{"compound": "orthorhombic Ni2Si", "space_group": "Pnma, #62", "system": "interstitial Si (Si_i)", "method": "PBEsol + dilute-defect thermodynamics", "remark": "not checked against measurements; a host atom left its site as it relaxed; may depend on the cell's size", "effective formation energy at low temperature (stoichiometric crystal) [eV]": 4.33}
{"compound": "Al2La", "space_group": "Fd-3m", "system": "La on Al's site", "method": "r2SCAN + dilute-defect thermodynamics", "remark": "not checked against measurements", "effective formation energy at low temperature (stoichiometric crystal) [eV]": 2.19}
{"compound": "monoclinic AuAl", "space_group": "P21/m, #11", "system": "Al-site vacancy (VAl), the 2e Al site whose nearest neighbor is Au at 2.61 Å, cell with β = 92°", "method": "r2SCAN + dilute-defect thermodynamics", "remark": "not checked against measurements", "effective formation energy at low temperature (stoichiometric crystal) [eV]": 0.90}
{"compound": "ZrAl", "space_group": "Cmcm", "system": "interstitial Zr, having pushed one Al off its site", "method": "PBEsol + dilute-defect thermodynamics", "remark": "not checked against measurements; may depend on the cell's size", "effective formation energy at low temperature (stoichiometric crystal) [eV]": 3.38}
{"compound": "RhSi", "space_group": "Pnma", "system": "interstitial Si", "method": "r2SCAN + dilute-defect thermodynamics", "remark": "not checked against measurements; may not be converged with the cell's size; may depend on the cell's size", "effective formation energy at low temperature (stoichiometric crystal) [eV]": 2.78}
{"compound": "orthorhombic Rh2Si", "space_group": "Pnma, #62", "system": "Rh-site vacancy (VRh), the 4c Rh site whose nearest neighbor is Si at 2.39 Å", "method": "PBEsol + dilute-defect thermodynamics", "remark": "not checked against measurements", "effective formation energy at low temperature (stoichiometric crystal) [eV]": 1.56}
{"compound": "PdSi", "space_group": "Pnma", "system": "interstitial Si, having pushed one Pd off its site", "method": "r2SCAN + dilute-defect thermodynamics", "remark": "not checked against measurements", "effective formation energy at low temperature (stoichiometric crystal) [eV]": 2.50}
{"compound": "ScSi", "space_group": "Cmcm", "system": "off-center Si on Sc's site", "method": "RPBE + dilute-defect thermodynamics", "remark": "not checked against measurements", "effective formation energy at low temperature (stoichiometric crystal) [eV]": 2.63}
{"compound": "Mo3Si", "space_group": "Pm-3n", "system": "interstitial Mo, having pushed one Si off its site", "method": "r2SCAN + dilute-defect thermodynamics", "remark": "not checked against measurements", "effective formation energy at low temperature (stoichiometric crystal) [eV]": 8.02}
{"compound": "hexagonal Al3Y", "space_group": "P63/mmc, #194", "system": "interstitial Al (Al_i)", "method": "RPBE + dilute-defect thermodynamics", "remark": "not checked against measurements", "effective formation energy at low temperature (stoichiometric crystal) [eV]": 3.06}
{"compound": "hexagonal Pd2Si", "space_group": "P-62m, #189", "system": "Si on the Pd site (SiPd), the 3g Pd site", "method": "RPBE + dilute-defect thermodynamics", "remark": "not checked against measurements; the crystal distorts easily, so it may depend on the cell; may depend on the cell's size", "effective formation energy at low temperature (stoichiometric crystal) [eV]": 1.82}
{"compound": "cubic CoSi2", "space_group": "Fm-3m, #225", "system": "Si on the Co site (SiCo)", "method": "PBEsol + dilute-defect thermodynamics", "remark": "not checked against measurements", "effective formation energy at low temperature (stoichiometric crystal) [eV]": 0.51}